Calculated properties

Within r²SCAN, Ga solute at the Σ5(310)[001] STGB in fcc Ag (solute on the most highly compressed Ag site, 1.07 nm² of boundary per solute atom) (remark: this method missed its lab check) is found to have an E_seg relative to a substitutional site in bulk Ag (negative if bound) of 0.03 eV.